First-principles data

With HSE12s, we obtain for Ir2Co [C2/m] an average DOS within approximately ±0.4 eV of the Fermi level of 0.565 states/eV per atom, a spin polarization near E_F of 0.48 % and a max. atomic spin moment m_s of 2.523 μB. Calculations on Ag5Al [P4/mmm] with r2SCAN+D3(BJ)-ATM yield an average DOS within approximately ±0.4 eV of the Fermi level of 0.267 states/eV per atom. With PET-OMat-S (machine-learned potential), we obtain for a germanium substitutional on phosphorus (Ge_P) (next to 4 In) in ordered In0.8Al0.2P0.8Sb0.2 [I-4m2] (sublattice concentration 1/12) an energy of substitution of 1.0 eV. With optB88-vdW, we obtain for a neutral Ta interstitial in Ta4SnC2As [P-6m2] (32-atom cell) an average DOS within approximately ±0.4 eV of the Fermi level of 0.363 states/eV per atom. Experiment gives MgTe (P63mc) a band gap of 3.49 eV (β, wurtzite, direct). Calculations on wurtzite MgTe with SCAN yield a calculated widest DOS gap near the Fermi level E_F of 3.068 eV and a calculated HOMO-LUMO gap of 3.068 eV. Calculations on a (100)-oriented surface of ScAsS [P4/nmm] (5.5 Å thick layer) with SCAN+rVV10 (remark: doubtful: it includes the strain energy of another functional's geometry) yield a surface energy per unit area of 1.4 J m-2. Calculations on neutral antisite ruthenium on the molybdenum sublattice (Ru_Mo) (next to 2 C and 1 N) in Mo2Ru2CN [Pm] (calculated in a cell of 36 atoms) with DFT-HSE06 yield an average DOS within approximately ±0.4 eV of the Fermi level of 0.419 states/eV per atom. With DFT-r2SCAN, we obtain for the (11-20) surface of Ti2TaMo3 [P3m1] (4.5 Å film) a surface energy per unit area of 2.6 J m-2. With DFT-HSE06, we obtain for a niobium substitutional on molybdenum (Nb_Mo) (next to 4 Mo, 2 Ta and 2 W) in ordered TaW1.5Mo1.5 [Pmm2] (sublattice concentration 1/12) an energy of substitution of -0.1 eV. With DFT-PBEsol, we obtain for Al4GaSb3Se3 [Pmm2] a formation energy from the elements of -0.4 eV per atom. With DFT-r2SCAN, we obtain for MgMnBi2S4Br2 [C2/m] (remark: not the ground state) a net magnetic moment μ of 0.5 μ_B/atom. Calculations on a silicon substitutional on germanium (Si_Ge) in CdGeO3 perovskite (sublattice concentration 1/8) with DFT-HSE06 yield a calculated widest DOS gap near the Fermi level E_F of 3.130 eV and a calculated HOMO-LUMO gap of 3.130 eV.